DFT results

We ran DFT (r2SCAN) on AgAl3 [C2/c] (on the lattice of CuAl3) and found that its ⟨d$_{NN}$⟩ is 2.715 angstrom and its mean bond length between the Ag site and its 12 nearest neighbours is 2.758 angstrom.

We ran DFT (r2SCAN) on ZnMg$_{3}$RbPAs$_{2}$ [Pmm2] (on the lattice of CsMg3ZnPAs2) and found that its ⟨d$_{NN}$⟩ is 2.735 angstrom and its mean bond length between the Rb site and its 20 nearest neighbours is 4.141 angstrom.

We ran DFT (r2SCAN) on Zn$_{3}$Cd$_{2}$ [P$\bar{3}$m1] (on the lattice of Au2Zn3) and found that its ⟨d$_{NN}$⟩ is 2.561 angstrom and its mean bond length between the Cd site and its 11 nearest neighbours is 2.767 angstrom.

When Al$_{2}$InP$_{3}$ [Immm] (on the lattice of GaAl2P3) is calculated with DFT (r2SCAN), the ⟨d$_{NN}$⟩ is 2.476 angstrom and the mean bond length between the In site and its 6 nearest neighbours is 2.616 angstrom.

We ran hybrid DFT (HSE06) on Al$_{3}$Ga$_{2}$As$_{3}$Sb$_{2}$ [Imm2] (+3% biaxial strain in the (001) plane, other dimensions held) and found that its ⟨d$_{NN}$⟩ is 2.583 angstrom, its shortest As nearest-neighbour distance is 2.536 angstrom and its maximum distance from As to its first-shell neighbors is 2.552 angstrom.

When Al$_{3}$InSbAs$_{3}$ [Pm] (on the lattice of InGa3SbAs3) is calculated with DFT (r2SCAN), the ⟨d$_{NN}$⟩ is 2.498 angstrom and the mean bond length between the Al site and its 4 nearest neighbours is 2.527 angstrom.

When InVZr$_{2}$ [P4/mmm] (on the lattice of Zr2TaIn) is calculated with DFT (PBEsol), the ⟨d$_{NN}$⟩ is 2.949 angstrom and the mean bond length between the V site and its 8 nearest neighbours is 2.903 angstrom.

When Sn$_{2}$BO$_{3}$Br [P321] (on the lattice of Pb2BO3Br) is calculated with DFT (r2SCAN), the ⟨d$_{NN}$⟩ is 1.923 angstrom and the mean bond length between the Sn site and its 3 nearest neighbours is 2.259 angstrom.

We ran DFT (r2SCAN) on GaAlSb$_{2}$O$_{8}$ [P2] (+1% biaxial strain in the (001) plane, other dimensions held) and found that its ⟨d$_{NN}$⟩ is 1.944 angstrom, its shortest O nearest-neighbour distance is 1.901 angstrom and its maximum distance from O to its first-shell neighbors is 2.081 angstrom.

We ran DFT (r2SCAN) on Ba$_{4}$As$_{2}$ClBr [P2/m] (on the lattice of Sr4As2ClBr) and found that its ⟨d$_{NN}$⟩ is 3.146 angstrom and its mean bond length between the Ba site and its 6 nearest neighbours is 3.187 angstrom.

When tungsten trioxide [P$\bar{4}$2$_{1}$m] (+1.5% biaxial strain in the (001) plane, other dimensions held) is calculated with DFT (PBEsol), the ⟨d$_{NN}$⟩ is 1.797 angstrom, the shortest W nearest-neighbour distance is 1.789 angstrom and the maximum distance from W to its first-shell neighbors is 2.103 angstrom.

We ran hybrid DFT (HSE06) on ScNbO4 [I41/amd] (on the lattice of ScVO4) and found that its ⟨d$_{NN}$⟩ is 1.837 angstrom and its mean bond length between the Nb site and its 4 nearest neighbours is 1.795 angstrom.

When La3Ge [I4/mmm] (on the lattice of La3Sn) is calculated with DFT (PBEsol), the ⟨d$_{NN}$⟩ is 3.450 angstrom and the mean bond length between the Ge site and its 12 nearest neighbours is 3.496 angstrom.

We ran r2SCAN+rVV10 on SnAs$_{4}$Se$_{7}$ [P$\bar{3}$m1] (on the lattice of SnSb4Se7) and found that its ⟨d$_{NN}$⟩ is 2.772 angstrom and its mean bond length between the As site and its 6 nearest neighbours is 2.799 angstrom.

We ran DFT (r2SCAN) on ZnBaSi$_{3}$ [I4mm] (on the lattice of BaZnAl3) and found that its ⟨d$_{NN}$⟩ is 2.715 angstrom and its mean distance between the Si site and its first-shell neighbors is 2.577 angstrom.

We ran DFT (r2SCAN) on Ra4SrO5 [I4/m] (on the lattice of Ba4SrO5) and found that its ⟨d$_{NN}$⟩ is 2.622 angstrom and its mean bond length between the Ra site and its 6 nearest neighbours is 2.775 angstrom.